First-principles data

r²SCAN on HSE06 geometries predicts that interstitial Ti in diamond cubic Si in Fd-3m (charge +1, spin 3/2, about Td symmetry, nucleus: Ti with 10 Si at 2.47 to 2.77 Å, part of the defect and with the most spin) (remark: transition-metal guests' couplings missed their lab check; much of the isotropic part may be the PAW potential's error; the orbital term is left out, and may be large; in a test radical the isotropic part was over 25% off the all-electron value) has a ⁴⁷Ti isotropic hyperfine coupling constant of -2.27 MHz.

r²SCAN+rVV10//rev-vdW-DF2 predicts that an adlayer of acac on Ru(0001) (1.02 nm² cell, acac: acetylacetonate) (remark: not checked against measurements) has a coverage-dependent average formation energy per adsorbate, θ = 1.0 nm⁻², relative to CH4, H2O and H2 in the gas phase of 3.91 eV, a coverage-dependent average formation energy per adsorbate, θ = 2.0 nm⁻², relative to CH4, H2O and H2 in the gas phase of 3.78 eV, a coverage-dependent average formation energy per adsorbate, θ = 2.9 nm⁻², relative to CH4, H2O and H2 in the gas phase of 4.28 eV, a coverage-dependent average formation energy per adsorbate, θ = 3.9 nm⁻², relative to CH4, H2O and H2 in the gas phase of 4.70 eV and a coverage-dependent average formation energy per adsorbate, θ = 4.9 nm⁻², relative to CH4, H2O and H2 in the gas phase of 5.15 eV.

ωB97M-V//ωB97X-D3(BJ) gives gaseous NbO(NH2)⁻ (quartet, anion of: amidooxoniobium) (remark: the doublet is spin-contaminated, so the true gap may differ much; a ground state's spin is unsure) an electronic spin-state splitting E_doublet − E_quartet of 0.06 eV.

ωB97M-V//ωB97X-D3(BJ) gives gas-phase negative ion formation via e⁻ + SbO2Cl → SbOCl⁻ + O (remark: not checked against measurements; unsure, as CCSD(T) disagrees) a thermochemical reaction threshold ΔE(0 K) of 0.07 eV.

ωB97M(2) with measured sublimation enthalpies predicts that the reaction Ni(CH2CHCH2)2(g) + H2(g) → Ni(s) + 2 CH3CHCH2(g) (remark: the same calculation in ωB97M-V missed its lab check) has a heat of reaction at 298 K (ΔH) of -0.50 eV.

LAK ΔSCF on r²SCAN geometries predicts that a hydroxyl's O at interstitial H (charge +1) in amorphous In-Ga-Zn oxide (In:Ga:Zn = 5:1:3) (remark: a learned potential made the glass; some sites aren't minima in HSE06; some sites include a lasting rearrangement of the glass) has a 1σ width of the O 1s core-level shift (CLS) distribution for 16 sites of 0.42 eV.

r²SCAN on r²SCAN+rVV10 geometries gives one Ar atom in amorphous SiO2 of ordinary density, built by bond switching (remark: not checked against measurements; the glass is a bond-switching model) a solution energy E_sol at the lowest-energy site (gas-phase reference, negative = bound, median over 5 simulation cells) of -0.07 eV.

r²SCAN+rVV10 predicts that the reaction 2 N(surface) + 3/2 O2(g) → 3 O(surface) + N2(g) on initially bare β-Si3N4(10-10), after replacing 2 N by 3 O at 0.8 places per nm² (1.32 nm² cell) (remark: not checked against measurements; a rebuilt layer, which a real surface needn't reach) has an average reaction energy from zero to this coverage of -12.71 eV.

binary-encounter-Bethe (BEB) theory on Hartree-Fock orbitals with an ωB97M-V threshold gives gaseous In(tBu)2 (name: bis(tert-butyl)indium) (remark: not checked against measurements) a total ionization cross section at an incident electron energy of 8 eV of 0.464 Å², a total ionization cross section at an incident electron energy of 10 eV of 1.26 Å², a total ionization cross section at an incident electron energy of 12 eV of 2.10 Å², a total ionization cross section at an incident electron energy of 15 eV of 4.29 Å², a total ionization cross section at an incident electron energy of 20 eV of 9.79 Å² and a total ionization cross section at an incident electron energy of 30 eV of 17.9 Å².

HSE06 on r²SCAN+rVV10 geometries predicts that Al0.75Sc0.25N in the flat-layer P6_3/mmc-type hexagonal structure (planarity imposed), 8.33% of cation sites occupied by La (in-plane lattice fixed to that of wurtzite (0001) at +3% biaxial strain, one Al32Sc12La4N48 special quasirandom structure) (remark: not checked against measurements) has an energy relative to the wz film of 173.9 meV per formula unit.

r²SCAN+rVV10 gives a supported Ta_5 cluster on hydroxylated α-Al2O3(0001) at a bridging-OH density of 15.3 nm⁻² (lowest-energy non-flat-lying structure) a shortest Ta-Ta internuclear distance in the cluster of 2.52 angstrom, a shortest distance to a surface O atom of 2.27 angstrom, a sum of the Bader charges of the cluster atoms of 0.24 e, a net spin magnetisation of the cluster by Hirshfeld partitioning of 2.5 μ_B and a cluster–support adhesion energy, E_adh (gas-phase cluster fixed in the adsorbed geometry as reference, positive for binding) of 3.18 eV.

B2GP-PLYP-D3(BJ)//ωB97X-D3(BJ) predicts that the gas-phase dissociative electron attachment e⁻ + WO2(OEt)2 → WO2(OEt) + OEt⁻ (remark: not checked against measurements) has a thermochemical reaction threshold ΔE(0 K) of 3.15 eV.